Computed values

* MgO in Fm-3m, Na on Mg's site next to interstitial H, charge -1, spin 1/2, about C3v symmetry, nucleus: Mg with 1 H at 1.86 Å and 6 O at 2.09 to 2.19 Å, 1.86 Å from the atom with the most spin, mean of 3 alike: r2SCAN on HSE06 geometries (remark: this charge is never the stable one; the sign means little, as η is near 1) ²⁵Mg quadrupolar coupling constant CQ -1.92 MHz